{"formula": "Nb2AsP", "sg": "P1", "case": "Hf substituting for Nb (site 2 of 4), 1 in 12", "xc": "AM05", "remark": "doubtful: it includes the strain energy of another functional's geometry", "substitution energy [eV]": -0.16}